At the r²SCAN+rVV10 level, the reaction Ru(EtCp)(dmpd) → C14H19Ru* + H* (by C-H scission; Ru(EtCp)(dmpd) = (2,4-dimethylpentadienyl)(ethylcyclopentadienyl)ruthenium) on bare Co(0001) (0.84 nm² cell) (remark: this method missed its lab check on barriers; crowded by its periodic images; the saddle may be that of another motion) shows an ETS relative to the separated reactants of -0.68 eV.
At the optB88-vdW//r²SCAN+rVV10 level, the reaction Ru(EtCp)2 → C14H17Ru* + H* (by C-H scission, with the H going to the surface's O; Ru(EtCp)2 = bis(ethylcyclopentadienyl)ruthenium) at a full inhibitor layer of butanethiol (bound by BuSH → C4H9S* + ½ H2; 5.7 per nm²) on Ru(0001) surface covered by a quarter monolayer of oxygen on hcp sites in a (2×2) pattern (1.76 nm² supercell) (remark: not checked against measurements; from a constrained structure, not a true saddle; the inhibitors move aside, over an unknown barrier) shows an ETS relative to the separated reactants of 4.45 eV, a transition-state energy relative to the adsorbed state of 5.11 eV and a change in transition-state energy due to the inhibitor (inhibited − uninhibited, most favorable site on each) of 5.17 eV.
At the ωB97M-V//r²SCAN+rVV10 level, the reaction O-[C3H9Si]* + HfCl4 → O-HfCl3* + [C3H9Si]Cl at a full inhibitor layer of (dimethylamino)trimethylsilane (bound by SiMe3(NMe2) → SiC3H9* + C2H6N*; 0.7 per nm²) on amorphous SiO₂ dried to 1.4 free OH per nm², with strained Si atoms exposed (1.45 nm² supercell) (remark: not checked against measurements; one patch of a glass that a learned potential made; the slab has a lower form) shows an ETS relative to the separated reactants of 1.05 eV, a transition-state energy relative to the adsorbed state of 2.11 eV, a ΔE, separated reactants → adsorbed products of 0.21 eV and a reaction energy including product desorption, relative to the separated reactants of 0.07 eV.
According to optB88-vdW//r²SCAN+rVV10, the reaction SiH3(NSi2H6) → SiH3* + NSi2H6* at a full inhibitor layer of butanethiol (bound by BuSH → C4H9S* + ½ H2; 6.1 per nm²) on clean Cu(111) surface (1.48 nm² supercell) (remark: not checked against measurements; an inhibitor lifts off the surface, over an unknown barrier; from a constrained structure, not a true saddle; includes a rearrangement of the surface; the inhibitors move aside, over an unknown barrier) has an ETS relative to the separated reactants of 3.13 eV, a transition-state energy relative to the adsorbed state of 3.62 eV and a change in transition-state energy due to the inhibitor (inhibited − uninhibited, most favorable site on each) of 2.56 eV.
At the rev-vdW-DF2//r²SCAN+rVV10 level, the reaction Ru(EtCp)2 → C14H17Ru* + H* (by C-H scission, on the surface's metal atoms; Ru(EtCp)2 = bis(ethylcyclopentadienyl)ruthenium) at a full inhibitor layer of CF3C2H4SH (bound by CF3C2H4SH → C3H4SF3* + ½ H2; 5.6 per nm²) on bare TiN(100) (1.78 nm² cell) (remark: not checked against measurements; from a constrained structure, not a true saddle) shows an ETS relative to the separated reactants of 6.39 eV, a transition-state energy relative to the adsorbed state of 7.02 eV and a change in transition-state energy due to the inhibitor (inhibited − uninhibited, most favorable site on each) of 5.90 eV.
At the rev-vdW-DF2//r²SCAN+rVV10 level, the reaction Al(iBu)3 → C12H26Al* + H* (by C-H scission; Al(iBu)3 = triisobutylaluminium) at a full inhibitor layer of butanethiol (bound by BuSH → C4H9S* + ½ H2; 6.1 per nm²) on clean W(110) surface (1.48 nm² supercell) (remark: not checked against measurements; from a constrained structure, not a true saddle) shows an ETS relative to the separated reactants of 4.77 eV, a transition-state energy relative to the adsorbed state of 5.26 eV and a change in transition-state energy due to the inhibitor (inhibited − uninhibited, most favorable site on each) of 6.97 eV.
At the rev-vdW-DF2//r²SCAN+rVV10 level, the reaction Ru(tmm)(CO)3 → Ru(tmm)(CO)2* + CO (Ru(tmm)(CO)3 = tricarbonyl(trimethylenemethane)ruthenium) at a full inhibitor layer of butanethiol (bound by BuSH → C4H9S* + H*; 0.8 per nm²) on clean a-HfO₂ surface (1.19 nm² supercell) (remark: not checked against measurements; from a constrained structure, not a true saddle; one patch of a glass that a learned potential made) shows an ETS relative to the separated reactants of 1.11 eV, a transition-state energy relative to the adsorbed state of 2.03 eV and a change in transition-state energy due to the inhibitor (inhibited − uninhibited, most favorable site on each) of 0.68 eV.
According to HSE06-D3(BJ)//r²SCAN+rVV10, the reaction O-H* + MoO2Cl2 → O-MoO2Cl* + HCl at a full inhibitor layer of butylsilane (bound by SiH3(nBu) + H* → SiC4H11* + H2; 2.7 per nm²), less one molecule per cell, on amorphous Al₂O₃ with 7.2 OH/nm² (1.11 nm² supercell) (remark: not checked against measurements; a higher saddle may lie on the way; an unconfirmed saddle; one patch of a glass that a learned potential made; the slab has a lower form) has an ETS relative to the separated reactants of -0.41 eV and a transition-state energy relative to the adsorbed state of 0.50 eV.
At the ωB97M-V//r²SCAN+rVV10 level, the reaction N-[C6H12BO2]* + Hf(NMe2)4 → N-Hf(NMe2)3* + [C6H12BO2]NMe2 (Hf(NMe2)4 = tetrakis(dimethylamido)hafnium) at a full inhibitor layer of pinacolborane (bound by HBpin + H* → BC6H12O2* + H2; 1.7 per nm²) on amorphous Si3N4 with 4.3 NH2 and 4.3 NH per nm² (1.16 nm² cell) (remark: not checked against measurements; its edge-sharing tetrahedra may be unusually reactive; one patch of a glass that a learned potential made; the slab has a lower form) shows an ETS relative to the separated reactants of 0.78 eV, a transition-state energy relative to the adsorbed state of 1.77 eV, a ΔE, separated reactants → adsorbed products of 0.07 eV and a reaction energy including product desorption, relative to the separated reactants of -0.51 eV.
At the optB88-vdW//r²SCAN+rVV10 level, the reaction MoCl5 → MoCl4* + Cl* at a full inhibitor layer of acetic acid (bound by AcOH + OH* → C2H3O2* + H2O; 4.1 per nm²) on a-MoO₃ with 4.1 OH/nm² (Mo native oxide model) (1.46 nm² supercell) (remark: not checked against measurements; a structure isn't fully relaxed; from a constrained structure, not a true saddle; may be too low, as electrons probably enter the slab's coarsely sampled conduction band; one patch of a glass that a learned potential made; the reference layer relaxed to a lower form; the top may be a constrained point on the way into the layer) shows an ETS relative to the separated reactants of -0.71 eV and a change in transition-state energy due to the inhibitor (inhibited − uninhibited, most favorable site on each) of 0.16 eV.
At the r²SCAN+rVV10 level, the reaction [C4H7O]* + MoF6 → F* + [C4H7O]MoF5* at a full inhibitor layer of butanal (bound by butanal → C4H7O* + ½ H2; 5.9 per nm²), less one molecule per cell, on bare Mo(110) (1.54 nm² cell) (remark: not checked against measurements; from a constrained structure, not a true saddle) shows an ETS relative to the separated reactants of -1.24 eV.
At the r²SCAN+rVV10 level, the reaction O-H* + HfCl4 → O-HfCl3* + HCl at a full inhibitor layer of (dimethylamino)trimethylsilane (bound by SiMe3(NMe2) + H* → SiC3H9* + C2H7N; 3.0 per nm²) on hydroxylated monoclinic ZrO₂(1̄11) with 4.5 bridging OH nm⁻² (1.33 nm² supercell) (remark: not checked against measurements; from a constrained structure, not a true saddle; the top may be a constrained point on the way into the layer) shows an ETS relative to the separated reactants of 1.10 eV and a change in transition-state energy due to the inhibitor (inhibited − uninhibited, most favorable site on each) of 3.46 eV.